First-principles data

We ran r2SCAN on rhombohedral europium lead sulfide EuPbS2 in R-3m ((0001) in-plane biaxial strain of -3%) and found that its maximum local spin moment is 6.526 Bohr magnetons.

When cubic PbZrO3 in Pm-3m (started as Pmmm) is calculated with LDA, the calculated energy band gap is 2.2 eV.

We ran PBE+U on cubic Na-Eu-Cd compound Na10EuCd12 in I-43m and found that its maximum local spin moment is 6.760 Bohr magnetons.

We ran r2SCAN+SOC on orthorhombic BaSrHfSnO6 in Pmmm (under uniaxial strain of -0.8% in the [010] direction) (remark: doubtful) and found that its directionally averaged hole effective mass (harmonic mean) is 1.201 m0.

We ran PET-OMat-S (machine-learned potential) on monoclinic Pd2Ni2GeSi3 in Pm ((001) in-plane biaxial strain of +3%) and found that its mean atomic volume is 14 Å³/atom.

We ran PBE on monoclinic Fe-Pt-Ni compound Fe2PtNi in P2/m ((001) in-plane biaxial strain of +1.5%) and found that its first-shell Fe bond distance (max.) is 2.703 Å and its εzz (z normal to the (001) plane) is -0.914 %.

We ran WC on orthorhombic Pt2GeSi in Pmm2 (remark: doubtful: it includes the strain energy of another functional's geometry) and found that its formation enthalpy is -0.3 eV/atom.

We ran SevenNet-0 (machine-learned potential) on CrRuCN in R3m (remark: doubtful: it relaxed to a cell whose proportions differ from the given one's by over 8%) and found that its lowest Γ-point phonon frequency excluding acoustic modes (imaginary reported as negative) is 65.28 1/cm.